Calculated properties

Formula	Space group	Theory	Formation energy from the elements [eV/atom]
tetragonal Cu16CdBe7SnSi7Te32	P-42m	HSEsol	-0.26
monoclinic Li2GaBS4	Pc	hybrid DFT (HSE06)	-1.01